## Na2CdSe2 [C2/c]
hybrid DFT (HSE06) results
calculated Eg: 2.35 eV

## Bi6O7Se2 [C2]
hybrid DFT (HSE06) results
calculated Eg: 1.60 eV

## MgZnHf2N4 [Pm]
hybrid DFT (HSE06) results
calculated Eg: 3.35 eV

## Na3NbO4 [Fmm2]
hybrid DFT (HSE06) results
calculated Eg: 5.59 eV

## Cs3Au3P2 [R-3m]
HSE06 with spin-orbit coupling results
calculated Eg: 1.70 eV

## CsPdThCl7 [Pm], start: HSE06
GW (G0W0 from HSE06) results
calculated Eg: 4.31 eV

## V2IrB2 [Pnnm]
DFT (r2SCAN) results
calculated Eg: 0.00 eV

## ordered Na0.8Li2.2NbO4 [P2/c]
hybrid DFT (HSE06) results
calculated Eg: 5.64 eV